[DFT-r2SCAN] C interstitial near the polar-face interfaces of SiO2 on 4H-SiC, model 3, 0.6 Å into the amorphous SiO2 from interface 2, the C face, (000-1), of 4H-SiC against SiO2, bonded to 1 C + 1 O at charge +2, bonded to 1 C + 1 H + 1 O + 1 Si at charge -2 (remark: one site in one model; one charge is only metastable; includes a wider rearrangement of the stack; the defect moves or rebonds away from this site; the same calculation in HSE06 missed its lab check): thermodynamic transition level ε(0/-2) relative to the 4H-SiC valence band maximum = 2.81 eV